Simulation summary

compound	space group	system	method	remark	bulk modulus [GPa]	experiment
BaSrScFeO6	F-43m	-	r2SCAN meta-GGA	not the ground state	163	-
ordered NbW0.5Mo0.5Co4	P3m1	-	DFT (PBEsol)	-	281	-
NbV2Sb	Ama2	-	r2SCAN meta-GGA	-	181	-
CdHgZn2S4	Ama2	-	Stillinger-Weber (force field)	-	75	-
Ti3Te4	P63/m	-	DFT-LDA	-	56	-
LaZnGa	C2/m	-	PET-OMat-S (machine-learned potential)	-	51	-
TiGeSi2O8	Pm	-	rigid-ion Morse (force field)	-	280	-
MnNi2Mg3	P4/mmm	-	r2SCAN meta-GGA	not the ground state	71	-
TaMnIrNi	Pmmm	-	PET-OMat-S (machine-learned potential)	-	193	-
LaAuSbBi	Pmm2	-	PET-OMAD-S (machine-learned potential)	-	67	-
Fe7Co	Pmmm	-	PET-OMat-S (machine-learned potential)	-	141	-
ordered SnS0.25Te0.75	R3m	-	MACE-MPA-0 (machine-learned potential)	-	28	-
PtIr2Si2	P-3m1	-	r2SCAN meta-GGA	-	224	-
ScP	P63/mmc	-	r2SCAN meta-GGA	-	101	-
Ir3Ni4	Imm2	-	SevenNet-0 (machine-learned potential)	-	264	-
CuBiS	P1	-	PET-OMat-S (machine-learned potential)	-	29	-
RuIn2	P4/mmm	-	DFT (PBEsol)	-	118	-
VTiAs2	Pmc21	fixed VCrAs2 cell	DFT (PBEsol)	-	210	-
WNi7	P-6m2	-	r2SCAN meta-GGA	-	249	-
SrCaSn4O10	P1	-	MACE-MPA-0 (machine-learned potential)	-	117	-
ScIr2Ga4	R-3m	-	HSE06 hybrid DFT	-	158	-
Co2PdCu2	C2/m	-	PET-OMat-S (machine-learned potential)	-	164	-
Lu4Pd5In	P4/mmm	fixed Sc4Pd5In cell	DFT (PBEsol)	-	172	-
Sb4N6S	Pnnm	-	r2SCAN meta-GGA	-	38	-
CaRuCuSi2	C2	-	MACE-MPA-0 (machine-learned potential)	-	97	-
Sc6FeAg2	Amm2	-	MACE-MPA-0 (machine-learned potential)	doubtful	61	-
RbGaAsH	P63mc	fixed RbAlAsH cell	MACE-MPA-0+D3(BJ) (machine-learned potential)	-	35	-
W4MoGe3	I4/mcm	-	r2SCAN meta-GGA	-	253	-
Y6FeAs2	P-62m	-	MACE-MPA-0 (machine-learned potential)	-	72	-
HgS	R3m	fixed CdS cell	PET-OMat-S (machine-learned potential)	-	58	unstrained HgS (α (cinnabar), P3121): bulk modulus = 19.4 GPa (298 K)
W2FePt9	P4/mmm	-	r2SCAN meta-GGA	-	273	-
Zn2CdTe3	Cmc21	-	DFT (PBEsol)	-	47	-